Computed values

* one N atom replacing one O atom in a-InGaZnO₄ at a reduced density of 5.53 g/cm³, charge -1, as a nitride ion, with N bonded to Zn at 1.97 Å, Zn at 2.00 Å, In at 2.08 Å, In at 2.12 Å: r2SCAN (remark: a learned potential made the glass) ω_max of the defect (harmonic, host fixed) 636 cm⁻¹, Bader charge of that N -1.50 e